Simulation summary

Within MACE-MPA-0 (machine-learned potential), CuAu-ordered Ga2AsSb (space group P-4m2) is found to have a lowest optical phonon at the zone centre (negative if imaginary) of 64.29 cm⁻¹.